Computed values

SH/H-terminated Ge(100)-(2×1) (one of each per dimer, all SH on the same side of the dimer row), surface S atom (bonded to Ge, and to Al of the adsorbate; 0.1 Å below the adsorbate-free surface's top heavy atom) beside the adsorbed product of the step S-H* + AlMe3 → S-AlMe2* + CH4, adsorbed at a surface density of 0.78 × 10¹⁴ per cm²; r2SCAN ΔSCF on r2SCAN+rVV10 geometries (remark: its lab check passed, but had no case like this; the product may have lower forms); core-level S 2p3/2 binding energy (from the vacuum level of the adsorbate-free surface, calibrated to one measured line): 165.99 eV
bare Mo(110), C atom (bonded to N and 3 C) of intact adsorbed tBuNH2, coverage 0.89 per nm²; r2SCAN ΔSCF on r2SCAN+rVV10 geometries (remark: not checked against measurements); core-level C 1s binding-energy shift (relative to C bonded to N and 3 C in gaseous tBuNH2, after adding the adsorbate-free surface's work function): -0.16 eV; initial-state part of the C 1s shift (relative to C bonded to N and 3 C in gaseous tBuNH2, after adding the adsorbate-free surface's work function): 1.89 eV; final-state (screening) part of the C 1s shift (relative to C bonded to N and 3 C in gaseous tBuNH2, after adding the adsorbate-free surface's work function): -2.05 eV
O vacancy with added NH near the interface of SiO2 on Si(001) (model 2), 0.8 Å from interface 1 on the Si side; hybrid DFT (HSE06) (remark: one site in one model; shallow levels aren't counted); stable charge across the gap of Si: 0.00 e
amorphous mixed oxide of indium, gallium and zinc in the atomic proportions 2:1:2, O atom (bonded to 1 Ga and 2 Zn; 2.87 Å from the defect) at two interstitial H from a split H2 (charge 0; as one H on metal and a hydroxyl; the metals nearest to either H are Zn at 1.6 Å, In at 2.7 Å, In at 2.8 Å, Zn at 2.8 Å and In at 3.1 Å); DFT (r2SCAN) (remark: not checked against measurements; a learned potential made the glass; with the core hole its sign may differ); initial-state O 1s binding-energy shift (relative to its element's mean in the defect-free film): -0.04 eV; initial-state O 1s binding-energy shift (relative to the same atom without the defect): -0.08 eV
the reaction CHCHCCH* → CHCCH* + CH* on Mo/Si-terminated tetragonal MoSi2(110); rev-vdW-DF2 (remark: not checked against measurements); reaction energy (each species adsorbed separately): -0.42 eV
•Si≡C_3 centre near the polar-face 4H-SiC/SiO$_{2}$ interface, 0.8 Å into the 4H-SiC from interface 1, the Si face, (0001), of 4H-SiC against SiO2, total charge 0, reaction: Si• + HF → Si-F + H; DFT (r2SCAN) (remark: one path at one site in one model; not checked against measurements); reaction energy from separated reactants to separated products: -0.06 eV
C on O's site with added H near the interface of amorphous Al2O3 on β-Ga2O3(-201), 3.4 Å into the β-Ga2O3 from interface 1; hybrid DFT (HSE06) (remark: one site in one model; shallow levels aren't counted; the passivant doesn't stay bonded at the defect; includes a wider rearrangement of the stack; a more oxidized form may be more stable); stable charge with the Fermi level at the VBM of β-Ga2O3: 5 e; stable charge with the Fermi level at the CBM of β-Ga2O3: -1 e
antipolar orthorhombic (Pbca) Hf0.5Zr0.5O2 with La on 3.12% of the cation sites and P on 3.12% of the cation sites, stress-free, one quasi-random Hf15Zr15LaPO64 cell; DFT (LDA) (remark: not checked against measurements); shortest edge of the pseudocubic cell: 4.985 Å; middle edge of the pseudocubic cell: 5.054 Å; longest edge of the pseudocubic cell: 5.219 Å